Calculations on InN in P63mc (wurtzite structure, in shear on (10-10) along [-12-10], other stresses relaxed) with PBEsol yield a true shear stress (at 1.4% shear strain) of 0.76 GPa, a true shear stress (at 3.5% shear strain) of 1.89 GPa, a true shear stress (at 7% shear strain) of 3.69 GPa, a true shear stress (at 10.5% shear strain) of 5.33 GPa, a true shear stress (at 14% shear strain) of 6.74 GPa and a true shear stress (at 17.5% shear strain) of 7.84 GPa. Calculations on W in Pm$\bar{3}$n (A15 phase, pure shear stress on the (001) plane in the [010] direction) with r2SCAN yield a true shear stress (at 21% shear strain) of 21.2 GPa, a true shear stress (at 24.5% shear strain) of 23.2 GPa, a true shear stress (at 28% shear strain) of 23.8 GPa, a true shear stress (at 31.5% shear strain) of 23.6 GPa, a true shear stress (at 35% shear strain) of 23.5 GPa and a true shear stress (at 38.5% shear strain) of 23.2 GPa. Calculations on ZrN in Fm-3m (in shear on (110) along [001], other stresses relaxed) with PBEsol (remark: past the first instability in r2SCAN) yield a true shear stress (at 35% shear strain) of 46.9 GPa, a true shear stress (at 38.5% shear strain) of 49.4 GPa, a true shear stress (at 40.9% shear strain) of 50.2 GPa, a true shear stress (at 42% shear strain) of 49.9 GPa, a true shear stress (at 42.9% shear strain) of 49.7 GPa and a true shear stress (at 43.8% shear strain) of 47.4 GPa. Calculations on BaF2 in Fm-3m (fluorite-type structure, in shear on (001) along [100], other stresses relaxed) with r2SCAN (remark: past the first instability in r2SCAN) yield a true shear stress (at 31.5% shear strain) of 7.39 GPa, a true shear stress (at 35% shear strain) of 7.74 GPa, a true shear stress (at 38.5% shear strain) of 7.91 GPa, a true shear stress (at 42% shear strain) of 7.87 GPa and a true shear stress (at 45.5% shear strain) of 7.63 GPa. With r2SCAN, we obtain for BAs in F$\bar{4}$3m ((111)[11$\bar{2}$] shear at a constant hydrostatic pressure of 4 GPa, other stress components relaxed, stress and strain relative to the hydrostatic state) a true shear stress (at 1.4% shear strain) of 1.75 GPa, a true shear stress (at 3.5% shear strain) of 4.25 GPa, a true shear stress (at 7% shear strain) of 8.08 GPa, a true shear stress (at 10.5% shear strain) of 11.4 GPa, a true shear stress (at 14% shear strain) of 14.1 GPa and a true shear stress (at 17.5% shear strain) of 16.0 GPa. Calculations on the cadmium telluride CdTe in F$\bar{4}$3m (pure shear stress on the (001) plane in the [110] direction) with RPBE yield a true shear stress (at 31.5% shear strain) of 1.47 GPa. With r2SCAN, we obtain for the zinc telluride ZnTe in F$\bar{4}$3m (pure shear stress on the (111) plane in the [1$\bar{1}$0] direction) a true shear stress (at 21% shear strain) of 3.30 GPa, a true shear stress (at 24.5% shear strain) of 3.59 GPa, a true shear stress (at 28% shear strain) of 3.81 GPa, a true shear stress (at 31.5% shear strain) of 4.00 GPa, a true shear stress (at 35% shear strain) of 4.14 GPa and a true shear stress (at 38.5% shear strain) of 4.23 GPa. Calculations on the rhodium silicide RhSi in P2$_1$3 (B20 structure, (001)[100] shear, other stresses relaxed) with PBEsol yield a true shear stress (at 17.5% shear strain) of 12.1 GPa and a true shear stress (at 21% shear strain) of -13.3 GPa. Calculations on the cobalt silicide CoSi$_2$ in Fm$\bar{3}$m (fluorite structure, (111)[11$\bar{2}$] shear, other stress components relaxed) with PBEsol yield a true shear stress (at 1.4% shear strain) of 0.87 GPa, a true shear stress (at 3.5% shear strain) of 2.26 GPa, a true shear stress (at 7% shear strain) of 4.85 GPa, a true shear stress (at 10.5% shear strain) of 7.76 GPa, a true shear stress (at 14% shear strain) of 10.8 GPa and a true shear stress (at 17.5% shear strain) of 14.1 GPa. With PBEsol, we obtain for the nickel silicide Ni$_2$Si in Pnma (structure type Co$_2$Si, b < a < c, shear plane (101), shear direction [010], all other σ$_{ij}$ = 0) a true shear stress (at 1.4% shear strain) of 1.00 GPa, a true shear stress (at 3.5% shear strain) of 2.48 GPa, a true shear stress (at 7% shear strain) of 4.84 GPa, a true shear stress (at 10.5% shear strain) of 6.81 GPa, a true shear stress (at 14% shear strain) of 8.14 GPa and a true shear stress (at 15.8% shear strain) of 8.47 GPa. Calculations on NaCl in Fm-3m (in shear on (110) along [1-10], other stresses relaxed) with PBEsol (remark: past the first instability in r2SCAN) yield a true shear stress (at 17.5% shear strain) of 2.58 GPa, a true shear stress (at 18.4% shear strain) of 2.62 GPa, a true shear stress (at 19.2% shear strain) of 2.64 GPa, a true shear stress (at 20.1% shear strain) of 2.66 GPa, a true shear stress (at 21% shear strain) of 2.68 GPa and a true shear stress (at 24.5% shear strain) of 2.65 GPa. Calculations on Rh in Fm$\bar{3}$m (pure shear stress on the (110) plane in the [1$\bar{1}$0] direction) with PBEsol yield a true shear stress (at 1.4% shear strain) of 1.87 GPa, a true shear stress (at 3.5% shear strain) of 4.64 GPa, a true shear stress (at 7% shear strain) of 9.03 GPa, a true shear stress (at 10.5% shear strain) of 13.0 GPa and a true shear stress (at 14% shear strain) of 16.4 GPa.